{"formula": "reaction Ni(Me-amd)2* → Ni(CH3NC(CH3)NCH2)(Me-amd)* + H* on Al/Ni-terminated NiAl(110) precovered with 1.8 CH3CH(CH2)CH3 per nm²", "case": "1.64 nm² cell, Me-amd: N,N'-dimethylacetamidinate", "xc": "harmonic transition-state theory on r²SCAN+rVV10//rev-vdW-DF2", "remark": "the same calculation in rev-vdW-DF2 missed its lab check on clean surfaces' barriers; may be too fast, as any rise to the separated fragments isn't counted", "log10 k_fwd (s⁻¹) at 200 °C": 6.2, "log10 k_fwd (s⁻¹) at 300 °C": 7.4, "log10 k_fwd (s⁻¹) at 400 °C": 8.2, "decadic logarithm of the reactive sticking coefficient at 300 °C in the absence of blocking by the layer": 0.0}